Computed values

According to PBEsol+DMFT, As replacing Ni (AsNi) in B2 MnNi (1 of 16 replaced) has a largest lasting moment of a d shell in the paramagnet of 3.509 μB and a largest instantaneous moment of a d shell of 3.666 μB.

According to r2SCAN, Sb replacing S (SbS) (site 2 of 3) in S3Se2TeZn6 (space group Cm) (1 of 9 replaced) has a lattice constant a of 14.86 Å, a lattice constant b of 3.997 Å, a lattice constant c of 9.450 Å, a mean distance from the doped site to its 4 nearest neighbours of 2.596 Å and a change in volume per atom of 2.101 %.